{"compound": "MnNi6Ga", "space_group": "P-6m2", "method": "r2SCAN meta-GGA", "magnetic moment [μ_B/atom]": 0.85}
{"compound": "C14 Laves phase Co2Ta", "system": "Mn atom occupying a Co lattice site (Mn(Co)) (site 1 of 2), 1 out of 24", "method": "PBEsol+DMFT", "largest persistent d-electron local moment in the paramagnet [μB]": 1.425, "max. instantaneous d moment [μB]": 2.438}
{"compound": "tetragonal CaGaPt2Si", "space_group": "No. 129", "method": "r2SCAN+D3(BJ)-ATM", "density of states N(E) averaged over approximately EF ± 0.2 eV [states/eV per atom]": 0.526}
{"compound": "monoclinic Co5Pd2", "space_group": "No. 12", "method": "DFT (PBEsol)", "heat of formation [eV per atom]": 0.06}
{"compound": "orthorhombic AlCaCu", "space_group": "No. 62", "system": "(100) slab, 14.0-Å-thick slab", "method": "HSE06 hybrid DFT", "electron work function [eV]": 3.86}
{"compound": "InGa4As5", "space_group": "Cm", "system": "(010) surface, 8.1 Å film", "method": "r2SCAN+D3(BJ)", "ionization energy [eV]": 5.20}
{"compound": "rhombohedral Ca2LaNi8Sr", "space_group": "No. 160", "method": "SevenNet-0 (machine-learned potential)", "elastic stiffness constant C44 [GPa]": 22.74, "maximum zone-centre vibrational frequency of the computational cell [cm⁻¹]": 229.0, "alloy formation enthalpy from the R3m parent compounds Ca3LaNi8 and Sr3LaNi8 [meV atom⁻¹]": 6.770, "isotropic Poisson ratio (VRH)": 0.365, "polycrystalline P-wave velocity [km s⁻¹]": 4.383, "polycrystalline transverse sound velocity [km s⁻¹]": 2.023}
{"compound": "MgZrN2", "space_group": "Pnma", "system": "(100) surface, 9.6 Å film", "method": "TM", "conduction band minimum below the vacuum level [eV]": 2.37}
{"compound": "MnCoGe", "space_group": "P63/mmc", "system": "V substituting for Ge, 1 in 12", "method": "r2SCAN meta-GGA", "remark": "doubtful", "density of states N(E) averaged over approximately EF ± 0.4 eV [states/eV per atom]": 0.608, "spin polarization P close to the Fermi level [%]": -18.98, "net μ_spin per cell [μB]": 45.05, "maximum site-projected spin moment [μB]": 3.352}
{"compound": "Ti2IrRh9", "space_group": "P4/mmm", "method": "r2SCAN meta-GGA", "a [Å]": 3.806, "lattice parameter c [Å]": 11.54}
{"compound": "rhombohedral CuNiSn6", "space_group": "No. 148", "system": "Pd atom occupying a Ni lattice site (Pd(Ni)), 1 out of 4", "method": "BLYP", "density of states N(E) averaged over approximately EF ± 0.4 eV [states/eV per atom]": 0.455}
{"compound": "triclinic In2Te4Tl2Zr", "space_group": "No. 2", "method": "DFT (PBEsol)", "atomic volume [Å³ per atom]": 30.8}